{"compound": "Y2CuS", "space_group": "Cmcm", "method": "DFT (r2SCAN)", "magnetization M [Bohr magnetons per atom]": 0.0}
{"compound": "orthorhombic K₂CuAs", "space_group": "Cmcm", "method": "the RPA on formation and cohesion (on r²SCAN's orbitals)", "ΔEf^RPA [eV atom⁻¹]": -0.45}
{"compound": "rhombohedral In₃Te₂", "space_group": "R3̄m", "method": "DFT (r2SCAN)", "average volume per atom [Å3/atom]": 31}
{"compound": "BaCd4Ge3", "space_group": "P4/mmm", "method": "DFT (r2SCAN)", "formation energy [eV atom⁻¹]": -0.2}
{"compound": "pyrochlore In₂Ir₂O₇", "method": "DFT (r2SCAN)", "average volume per atom [Å3/atom]": 11}
{"compound": "elpasolite Cs2NaScF6", "space_group": "Fm-3m", "method": "AFQMC on cohesion (with the RPA's size correction)", "cohesive energy from auxiliary-field quantum Monte Carlo [eV atom⁻¹]": 4.785, "relative correlation contribution to the cohesive energy [%]": 27}
{"compound": "cubic Mg₃SbN", "space_group": "Pm3̄m", "method": "DFT (r2SCAN)", "density [g/cc]": 4.23, "E_coh [eV atom⁻¹]": 3.25}
{"compound": "rhombohedral Hg₅Te₄Se", "space_group": "R3m", "system": "(112̄0) surface", "method": "r²SCAN+rVV10", "E_vac − E_VBM [eV]": 5.1}